First-principles data

Within RPBE, Ag grown pseudomorphically on the clean (100) surface of cubic TaN (remark: the same calculation in r2SCAN+rVV10 missed its lab check on wetting; depends on the slab's thickness, as the crystal is unstable; a layer relaxed to another structure in this method; includes a change of the substrate itself; a soft, vacancy-free slab, unlike the real crystal) is found to have a formation energy per atom of monolayer 2 relative to the unstrained bulk metal of 0.01 eV.
Rh grown pseudomorphically on the clean (100) surface of cubic TaN was studied in r2SCAN+rVV10 (remark: this method missed its lab check on wetting; depends on the slab's thickness, as the crystal is unstable; includes a change of the substrate itself; a soft, vacancy-free slab, unlike the real crystal), where its formation energy per atom of monolayer 2 relative to the unstrained bulk metal equals 0.56 eV.